Computed values

According to DD-PBE0 on HSE06 geometries, C on O's site next to a vacancy of O in HfO2 (Pca21) (charge +1, spin 1/2, on the O site with 4 Hf at a mean 2.18 Å and the O site with 4 Hf at a mean 2.18 Å, about C1 symmetry, nucleus: Hf with 6 O at 2.06 to 2.25 Å and 1 C at 2.32 Å, 2.32 Å from the atom with the most spin) (remark: this charge is never the stable one; the electron may be partly the host's own) has a spin-up minus spin-down electron count in the atom's Voronoi cell of 0.043 electrons. At the r²SCAN on HSE06 geometries level, Mn_Si in Si₂N₂O (Cmc2₁, #36) (charge 0, spin 3/2, about C1 symmetry, nucleus: Mn with 1 O at 1.77 Å and 3 N at 1.81 to 1.84 Å, part of the defect and with the most spin) (remark: transition-metal guests' couplings missed their lab check; the orbital term is left out, and may be large) shows a ⁵⁵Mn Fermi contact parameter of -79.8 MHz and a ⁵⁵Mn dipolar HFC constant (A∥ − A_iso)/2 of -18.6 MHz. According to DD-r²SCAN, Ru_Cd in sphalerite-type CdTe (net spin 3 μB at charge +1 and 4 μB at charge 0, in a metastable form at charge +1) (remark: a lower electronic state was found; from an extrapolated curve; such values missed their lab check) has a relaxation energy in charge state +1, from the equilibrium geometry of charge state 0 of 0.19 eV and a Huang–Rhys factor in charge state +1, starting from the geometry of charge state 0 of 23. At the HSE06 on r²SCAN geometries level, an O atom (bonded to 3 In and 1 Ga; 2.93 Å from the defect) at an O vacancy (charge 0; the missing O was bonded to 1 In and 2 Ga; nearest metals In at 1.7 Å, Ga at 1.8 Å, Ga at 2.6 Å, Ga at 3.1 Å and In at 3.8 Å) in amorphous In-Ga-Zn oxide (In:Ga:Zn = 3:2:1) (remark: such values missed their lab check; a learned potential made the glass; the sign means little, as η is near 1) shows an oxygen-17 quadrupolar coupling C_Q of 2.06 MHz.